Within a collision-limit estimate on ωB97M(2)//PBE0-D3(BJ) with Lindemann falloff, the gas-phase reaction Al(C2H5)2(CH3O) → Al(C2H5)(CH3O)(CH2) + CH3 (remark: not checked against measurements) is found to have a log10 of an upper bound on the rate constant in s⁻¹ (300 °C, in 100 Pa of N2) of -12.9.
gaseous AlMe2(NEtMe) (name: (ethylmethylamido)dimethylaluminium) was studied in ωB97M-V//ωB97X-D3(BJ), where its N 2p share of the orbital emptied by vertical ionization equals 70 %, its H 1s share of the orbital emptied by vertical ionization equals 14 %, its C 2p share of the orbital emptied by vertical ionization equals 7 %, its Al 3p share of the orbital emptied by vertical ionization equals 6 % and its root-mean-square radius of the orbital emptied by vertical ionization equals 1.5 Å.
Within harmonic transition-state theory on rev-vdW-DF2, the reaction dmbd* → CH3C(CH2)C(CH2)CH2* + H* on Ru/Si-terminated CsCl-type RuSi(110) (dmbd: 2,3-dimethylbutadiene) (remark: this method missed its lab check on barriers) is found to have a log10 of the forward rate constant in s⁻¹ (200 °C) of 5.4, a log10 of the forward rate constant in s⁻¹ (300 °C) of 6.7, a log10 of the forward rate constant in s⁻¹ (400 °C) of 7.7, a log10 of the backward rate constant in s⁻¹ (300 °C, per site at unit coverages) of 10.9 and a log10 of the reaction probability per collision from the gas (300 °C) of -0.1.
The reaction O-H* + HfCp(NMe2)3 → O-Hf(C5H5)(NMe2)2* + HNMe2 (HfCp(NMe2)3 = (cyclopentadienyl)tris(dimethylamido)hafnium) at a full inhibitor layer of methanesulfonic acid (bound by MeSO3H + OH* → CH3SO3* + H2O; 3.4 per nm²), less one molecule per cell, on amorphous SiO2 surface with an OH density of 4.1 nm⁻² (surface cell area 1.45 nm²) was studied in HSE06-D3(BJ)//r2SCAN+rVV10 (remark: not checked against measurements; an unconfirmed saddle; one patch of a glass that a learned potential made; the slab has a lower form), where its transition-state energy (relative to the separated reactants) equals -0.28 eV, its activation barrier (from the adsorbed state) equals 0.59 eV and its shift of the transition-state energy by the inhibitor (inhibited less uninhibited surface, each at its best site) equals 1.39 eV.
Within harmonic transition-state theory on optB88-vdW//rev-vdW-DF2, the transfer of one oxygen atom from adsorbed PtO(acac) to the Pt(111) surface to leave adsorbed Pt(acac) (acac: acetylacetonate) (remark: the same calculation in rev-vdW-DF2 missed its lab check on barriers) is found to have a log10 of the forward rate constant in s⁻¹ (200 °C) of 6.9, a log10 of the forward rate constant in s⁻¹ (300 °C) of 8.2, a log10 of the forward rate constant in s⁻¹ (400 °C) of 9.0 and a log10 of the backward rate constant in s⁻¹ (300 °C, per site at unit coverages) of 6.8.
Interstitial Fe in monoclinic HfO2 (P21/c) (charge -1, spin 1/2, about C1 symmetry, nucleus: Hf with 7 O at 2.04 to 2.25 Å, 4.43 Å from the atom with the most spin) was studied in HSE06 (remark: hardly checked against measurements for such a metal; the orbital term is left out, and may be large; the isotropic part lacks core polarization), where its principal ¹⁷⁷Hf hyperfine value (smallest in size) equals 9.51 MHz, its principal ¹⁷⁷Hf hyperfine value (middle in size) equals 9.73 MHz and its principal ¹⁷⁷Hf hyperfine value (largest in size) equals 12.2 MHz.
Within r2SCAN with half a core hole, the mean spectrum of 8 random O atoms in amorphous multicomponent oxide with In, Ga and Zn cations in a mole ratio of 1:2:1 (pristine, quenched model 1, 1 eV broadening, energies calibrated against the measured ZnO peak) (remark: such values missed their lab check; a learned potential made the glass) is found to have an onset of the O K-edge absorption (where the cross-section reaches 0.25 Mb) of 532.11 eV, a centroid of the O K-edge absorption (over 528 to 548 eV) of 538.83 eV and a peak energy of the O K-edge absorption (the only peak) of 536.8 eV.
Within ωB97M-V//ωB97X-D3(BJ), bond scission in a free Ni(CO)3(NH3) molecule to form Ni(CO)2(NH3) and CO (remark: not checked against measurements) is found to have a bond dissociation energy at 0 K of 0.94 eV.
Within r²SCAN, an interstitial Ga atom in borosilicate glass with a B:Si ratio of 4:15 (q = +1, midgap Fermi level, mean over the most stable site in each supercell) (remark: not checked against measurements; the glass is a bond-switching model) is found to have a solution energy (against bulk Ga) of 1.07 eV and a solution energy (against a free Ga atom) of -1.77 eV.
P42/mnm SnO2 with [P_Sn] = 1.1×10²¹ cm⁻³ (4.17% of Sn sites) (periodic dopants in the neutral charge state, lattice vectors of the r2SCAN-relaxed undoped host, spin-orbit effects omitted) was studied in LAK on r2SCAN geometries (remark: the same calculation in HSE06 missed its lab check), where its Fermi level above the valence band edge equals 3.115 eV, its rise of the absorption edge equals 1.113 eV, its optical effective mass of the electrons equals 0.406 m_e and its unscreened plasma energy equals 1.98 eV.
An O atom (neighbours In at 2.06 Å (which has 5 O), In at 2.07 Å (4 O), In at 2.19 Å (6 O); 2.23 Å from the defect) at an O vacancy (charge +1; the missing O was bonded to 2 In and 1 Ga; nearest metals Ga at 1.7 Å, In at 2.1 Å, In at 2.4 Å, Ga at 3.4 Å and Zn at 3.5 Å) in amorphous multicomponent oxide with In, Ga and Zn cations in a mole ratio of 3:1:2 was studied in HSE06 on r2SCAN geometries (remark: not checked against measurements; a learned potential made the glass; this form is never the stable one in HSE06), where its isotropic ¹⁷O hyperfine coupling equals -46.2 MHz, its principal ¹⁷O hyperfine value (smallest in size) equals -35.2 MHz, its principal ¹⁷O hyperfine value (middle in size) equals -35.6 MHz and its principal ¹⁷O hyperfine value (largest in size) equals -67.9 MHz.
Within RPBE//rev-vdW-DF2, the reaction 5 Rh(acac)3(g) + 3 SiHCl3(g) + 21/2 H2(g) → Rh5Si3(s) + 15 CH3CCH(g) + 15 CH2CO(g) + 9 HCl(g) + 15 H2O(g) (acac: acetylacetonate) (remark: this method missed its lab check, putting depositions too far uphill) is found to have an electronic reaction energy of 36.06 eV, a reaction free energy with each gas at 1 bar (200 °C) of 3.51 eV, a reaction free energy with each gas at 1 bar (300 °C) of -2.77 eV and a reaction free energy with each gas at 1 bar (400 °C) of -8.97 eV.
the Si–N scission of a water-solvated silicon nitride cluster (SiH(OH)2-NHSiH3) by HF in combination with the H3O⁺ cation (3 extra explicit H2O, [preassociated etchant] = 1 M, associative mechanism) was studied in DLPNO-CCSD(T)/CBS//B3LYP-D4 plus ωB97M-V/SMD solvation (remark: this method missed its lab check; the change with temperature is unreliable; ωB97M-V's Si-N barriers are far below those from measured etch rates), where its log10 of the Eyring rate per bond in s⁻¹ (80 °C, 1 mol/L of preassociated etchant) equals 7.2.
Within PBE0-D3(BJ), the gas-phase reaction AlMe2Cl(NH3) → AlMe2Cl + NH3 (remark: this method missed its lab check) is found to have a bond dissociation enthalpy at 298 K of 114.7 kJ/mol and a reaction entropy at 298 K and 1 bar of 143 J/(mol K).
Within PBE0-D3(BJ)//ωB97X-D3(BJ), the reaction GeCl3Br(g) + e⁻ → GeCl2Br⁺(g) + Cl⁻(g) + e⁻ (remark: not checked against measurements) is found to have a thermochemical threshold energy at 0 K of 8.53 eV.
An interstitial Ti atom in diamond cubic silicon was studied in r2SCAN with HSE06 band edges (remark: a lower state may be missing; less sure for a partly filled d or f shell; a charge may not be stable), where its transition level above valence band (+2/+1) equals 0.16 eV and its transition level below conduction band (+2/+1) equals 0.98 eV. As measured, Si (Fd-3m) has a defect level above the valence band of 0.28 eV (for Ti, double donor, interstitial) and a defect level above the valence band of 0.25 eV (for Ti, double donor, H180 level, usually assigned to interstitial Ti).